FeNa₂O₃ (Cc) by r2SCAN+U => shear modulus 43 GPa, Young's modulus 106 GPa
Ba3V2O7 (I4/mmm) by r2SCAN+U => shear modulus 61 GPa, Young's modulus 155 GPa
Al₂GaCuPN₅ (P1) by DFT (r2SCAN) => shear modulus 116 GPa, Young's modulus 292 GPa
Zn₄Pt₅Rh₃ (P4/mmm) by DFT (r2SCAN) => shear modulus 90 GPa, Young's modulus 237 GPa
Al₁₂ScNi₇Be₂Na₂O₃₆ (P3) by DFT (r2SCAN) => shear modulus 122 GPa, Young's modulus 305 GPa
FeGaGe2 (C2/m) by DFT (r2SCAN) => shear modulus 19 GPa, Young's modulus 53 GPa
orthorhombic gallium ferrite by r2SCAN+U => shear modulus 77 GPa, Young's modulus 203 GPa
Y2ScAlO6 (P21/c) by DFT (r2SCAN) => shear modulus 105 GPa, Young's modulus 267 GPa
ScMn4C3 (P4/mmm) by DFT (r2SCAN) => shear modulus 87 GPa, Young's modulus 221 GPa
Co5Ge (P21/m) by DFT (r2SCAN) => shear modulus 48 GPa, Young's modulus 133 GPa
calcium iodide (Pbcn) by DFT (r2SCAN) => shear modulus 9 GPa, Young's modulus 24 GPa
MoTcP2 (P-6m2) by DFT (r2SCAN) => shear modulus 111 GPa, Young's modulus 287 GPa
Pd₂CoTe₂ (Ibam) by DFT-PBEsol => shear modulus 46 GPa, Young's modulus 122 GPa
V₂Ti₂CrS₆ (R-3) by DFT (r2SCAN) => shear modulus 63 GPa, Young's modulus 154 GPa
Os₇W (P-6m2) by DFT (r2SCAN) => shear modulus 255 GPa, Young's modulus 634 GPa
TaMgLaCaO₆ (P-1) by DFT (r2SCAN) => shear modulus 84 GPa, Young's modulus 214 GPa
GaMo2O6 (Pc) by r2SCAN+U => shear modulus 106 GPa, Young's modulus 277 GPa
Ni4Sn7As6 (R-3) by DFT (r2SCAN) => shear modulus 37 GPa, Young's modulus 97 GPa
GaV₃C₂ (P6₃/mmc) by DFT (r2SCAN) => shear modulus 151 GPa, Young's modulus 368 GPa
EuGe2-type strontium digermanide by r2SCAN+rVV10 => shear modulus 34 GPa, Young's modulus 85 GPa
V2SiO5 (Fddd) by r2SCAN+U => shear modulus 73 GPa, Young's modulus 195 GPa
Zr₂MgCN₂ (R3m) by DFT (r2SCAN) => shear modulus 89 GPa, Young's modulus 231 GPa
K2NiF4-type calcium orthogermanate by DFT (r2SCAN) => shear modulus 96 GPa, Young's modulus 239 GPa
Ni₉Ti₂Si (R-3m) by DFT (r2SCAN) => shear modulus 94 GPa, Young's modulus 246 GPa